Q: What does r2SCAN give for an O atom (bonded to 2 In and 1 Zn; 2.98 Å from the defect) at interstitial H (charge -1; as H on metal; nearest metals In at 1.9 Å, In at 2.3 Å, Ga at 3.2 Å, In at 3.2 Å and In at 3.3 Å) in low-density amorphous InGaZnO4 (5.53 g/cm³) (remark: not checked against measurements; a learned potential made the glass; usually not the lowest form at this charge; without the cell's charged background, about 0.2 eV higher per unit of positive charge; with the core hole its sign may differ)?
A: The initial-state ΔBE(O 1s) vs. the O mean in the defect-free film is -0.91 eV and the initial-state O 1s core-level shift (CLS) from the same atom's binding energy in the pristine structure is -0.33 eV.